Computed values

compound, case, theory, result
"lanthanum and vanadium co-doped ZrO2, antipolar orthorhombic phase (Pbca), at 6.25% and 6.25% of cation sites, respectively", "cell and ions relaxed to zero stress, single Zr28La2V2O64 SQS cell", r2SCAN+rVV10, Bader charge of La (average) 2.15 e; Bader charge of Zr (average) 2.68 e; Bader charge of V (average) 2.34 e; Bader charge of O (average) -1.31 e
"ZrO2:La (Pca2₁, 6.25% cation-site substitution, 1.56% of O sites vacant for charge balance)", "on a (001) polar-phase template at -1% epitaxial strain, in its own energetically favored orientation, one Zr30La2O63 quasirandom configuration", r2SCAN+rVV10, Bader charge of La (average) 2.13 e; Bader charge of Zr (average) 2.68 e; Bader charge of O (average) -1.34 e
polar orthorhombic (Pca21) HfO2 with La on 12.5% of the cation sites and compensating vacancies on 3.12% of the O sites, "clamped to the polar phase's (001) plane at -2% biaxial strain, in its own lowest orientation, one quasi-random Hf28La4O62 cell", r2SCAN+rVV10, Bader charge of La (average) 2.15 e; Bader charge of Hf (average) 2.71 e; Bader charge of O (average) -1.36 e